Sn3GeO8 [Pmmm], neutral vacancy on the Sn sublattice (site 2 of 3), supercell size: 24 atoms, reference: pure elements / PBEsol / energy of formation: 12.13 eV
AlBAs2, (11-20)-oriented film, around 9 Å thick, {110} surface in the parent cubic setting, substitutional Sb on the outermost As sites / LAK / computed energy band gap: 0.77 eV
Sn2Si3C5 [R3m], Bi substituting for Si (site 2 of 3), site fraction 1/9 / PBEsol / cell parameter a: 3.330 Å / lattice parameter c: 40.60 Å / average distance from the dopant site to its 4 nearest neighbors: 2.300 Å / relative variation of the volume per atom: 3.820 %
RbTiPBr2 [P-6m2], (11-20) face, thickness t = 6.3 Å / PET-OMat-S (machine-learned potential) / surface energy γ: 0.07 J/m^2
scandium aluminate (ScAlO3) [R3c], (11-20) face, thickness t = 5.1 Å / PBE / conduction band minimum below the vacuum level: 2.57 eV
CoAgCuPd intermetallic [P3m1] / MACE-MPA-0 (machine-learned potential) / V/N: 15.9 Å³ per atom
bcc tantalum, (1 1 0) face, thickness t = 9.3 Å / PBEsol / surface energy γ: 2.58 J/m^2 [expt.: Ta (bcc, Im-3m): mean surface energy 2.9 J/m² (best value, extrapolated to 0 K)]
gamma-brass Ir2Zn11, neutral vacancy on the Zn sublattice (12-fold site), 26-atom supercell, Ir-rich conditions / PBE (remark: doubtful: it includes the strain energy of another functional's geometry) / energy of formation: 1.07 eV
Ge5C3 [Cm], (0 1 0) face, thickness t = 6.7 Å / rev-vdW-DF2 (remark: doubtful: it includes the strain energy of another functional's geometry) / surface energy γ: 0.39 J/m^2
Hf3S4Se2 [C2/m] / PET-OMat-S+D3(BJ) (machine-learned potential) / bulk modulus K: 40 GPa
RhCo [P-6m2], (11-20) surface, 6.5 Å film / SevenNet-l3i5 (machine-learned potential) / surface energy γ: 2.13 J/m^2
CoAl5 intermetallic, (001)-oriented film, around 13 Å thick, {111} surface in the parent cubic setting / PW91 / N(E) within ~0.2 eV of E_F: 0.533 states/eV per atom
MgCd4Se5 [Cm] / TPSS / V/N: 29.1 Å³ per atom
Ti2WSSe5, sheet / PBE / mean nearest-neighbour distance: 2.509 Å / thickness between the outermost atoms: 3.391 Å / cell parameter a: 3.398 Å / cell length b: 17.78 Å / average distance between Ti and its 6 nearest neighbours: 2.558 Å / average distance between W and its 6 nearest neighbours: 2.536 Å
HfZr2CN2 [P-3m1], neutral vacancy on the C sublattice, 24-atom simulation cell / PBEsol / average outward relaxation of the first-neighbor shell around the defect: 0.063 Å / maximum host-atom displacement: 0.064 Å
GeSi5N8 [Pm], Ga substituting for Si (site 4 of 5), x_Ga = 10% / r2SCAN / cell parameter a: 7.724 Å / cell length b: 2.954 Å / lattice parameter c: 7.730 Å / average distance from the dopant site to its 4 nearest neighbors: 1.860 Å / relative variation of the volume per atom: 2.348 %